Calculations on MgCdSSe (R3m, no. 160) (+0.75% biaxial strain in the (0001) plane) with PBEsol (remark: doubtful) yield a total (electronic + ionic) dielectric constant of 8.7.
Calculations on Cs2GaF5 (cesium gallium fluoride) (P4/mmm, no. 123) with PBEsol yield a total (electronic + ionic) dielectric constant of 6.6.
With PBEsol, we obtain for CsBrF2 (R-3m, no. 166) (+1.5% biaxial strain in the (0001) plane, other dimensions held) a total (electronic + ionic) dielectric constant of 8.8.
Calculations on Be4S3O (P-43m, no. 215) with r2SCAN yield a total (electronic + ionic) dielectric constant of 8.5.
With PBEsol, we obtain for Ba4As2HBr (R-3m, no. 166) (-1.5% biaxial strain in the (0001) plane) (remark: doubtful) a total (electronic + ionic) dielectric constant of 19.3.
Calculations on AgCuFr2SO3 (Cm, no. 8) with PBEsol (remark: doubtful) yield a total (electronic + ionic) dielectric constant of 8.0.
Calculations on LaSe2 (lanthanum selenide) (Immm, no. 71) (+2.25% biaxial strain in the (010) plane) with r2SCAN+D3(BJ)-ATM yield a total (electronic + ionic) dielectric constant of 15.9.
Calculations on SrLa2ZnO5 (I4/mcm) with r2SCAN yield a total (electronic + ionic) dielectric constant of 57.9.
With PBEsol, we obtain for Fr2NaGaCl6 (francium sodium gallium chloride) (Fm-3m, no. 225) a total (electronic + ionic) dielectric constant of 8.2.
Calculations on Cd3MgSe3S (R3m, no. 160) with r2SCAN yield a total (electronic + ionic) dielectric constant of 8.8.
Calculations on Al2PAs (P-4m2, no. 115) with PBEsol yield a total (electronic + ionic) dielectric constant of 11.0.
With PBEsol, we obtain for Cs4SeTe (P4/mmm) a total (electronic + ionic) dielectric constant of 6.5.
Calculations on KNaZn2Sb2 (P-3m1) with SOGGA (remark: doubtful) yield a total (electronic + ionic) dielectric constant of 19.0.
With PBEsol, we obtain for Sr2AlBiO6 (strontium aluminum bismuth oxide) (I4/m, no. 87) (remark: doubtful) a total (electronic + ionic) dielectric constant of 20.2.
Calculations on RbHS (P2_1/m, no. 11) (-0.75% biaxial strain in the (010) plane) with r2SCAN yield a total (electronic + ionic) dielectric constant of 5.7.
With r2SCAN+D3(BJ), we obtain for BiCa4TeSBr (I-4m2, no. 119) a total (electronic + ionic) dielectric constant of 17.2.